Simulation summary

(0001) surface of β-Si₃N₄ terminated by NH₂ (6.0 nm⁻²) and NH (6.0 nm⁻²), etch step (*N)2(*NH)SiF + HF(g) + H2O(g) → (*N)2SiF2···*NH2 + H2O(g) (HF adding across the Si-N back bond (to *NH), with H2O as the proton's relay; biaxially strained by -4%), 1.38 nm² cell / HSE06-D3(BJ)//r2SCAN+rVV10 with a CCSD(T) cluster correction (remark: not checked against measurements) / ΔE_ads of the co-adsorbed reactant pair (negative if favorable): -1.33 eV
amorphous SiO₂ with a surface OH concentration of 4.1 × 10¹⁴ cm⁻², etch step (*O)SiF3 + HF(g) + NH3(g) → *OH + NH3(g) + SiF4(g) (HF breaking the last Si-O back bond, with NH3 as the proton's relay; once the site has reacted with 2 HF), at a site where one Si atom starts bonded to F at 1.57, F at 1.57, F at 1.57, O at 1.59 Å, 1.45 nm² cell / HSE06-D3(BJ)//r2SCAN+rVV10 (remark: not checked against measurements; a proton is already shared or passed in the adsorbed state; a structure isn't fully relaxed; one patch of a glass that a learned potential made; one site of one small amorphous model; the surface is metastable, as it has a lower form) / pre-reaction coadsorption energy of both molecules, negative when bound: -1.72 eV
Si0.5Ge0.5(100)-(2×1), with one H on each dimer atom, etch step (*Si)Ge(OH)3 + H2O(g) + H2O(g) → *SiH + Ge(OH)4(g) + H2O(g) (H2O breaking the last Ge-Si back bond, with a second H2O as the proton's relay; once the site has reacted with 2 H2O), at the Ge that starts bonded to O at 1.78, O at 1.79, O at 1.80 and Si at 2.39 Å, whose 2.39 Å bond breaks, 1.22 nm² cell / rev-vdW-DF2//r2SCAN+rVV10 (remark: not checked against measurements; one random arrangement of the alloy) / ΔE_ads of the co-adsorbed reactant pair (negative if favorable): -1.06 eV
Ge(111), with one H on each top Ge atom, etch step (*Ge)SiH2Cl + HF(g) + H2O(g) → *GeH + H2O(g) + SiH2ClF(g) (HF breaking the last Si-Ge back bond, with H2O as the proton's relay), 1.25 nm² cell / r2SCAN+rVV10 (remark: not checked against measurements) / ΔE_ads of the co-adsorbed reactant pair (negative if favorable): -0.82 eV / ΣE(isolated products) − ΣE(isolated reactants): -0.96 eV / ΔE (separated reactants → adsorbed products): -1.40 eV / ΔE for desorbing both volatile reaction products: 0.44 eV
hydroxylated m-HfO₂(001) (7.6 bridging OH nm⁻²), etch step *Hf + *OH + HF(g) + HF(g) → *Hf-F + HF(g) + H2O(g) (HF turning OH into H2O, with a second HF as the proton's relay), 1.06 nm² cell / r2SCAN+rVV10 (remark: not checked against measurements) / pre-reaction coadsorption energy of both molecules, negative when bound: -1.43 eV / energy change of reaction, separated reactants to products after desorption: 0.20 eV / reaction energy from the separated reactants to the separated products, at the best site found: -0.46 eV / ΔE_rxn (separated reactants → adsorbed products, before desorption): -1.85 eV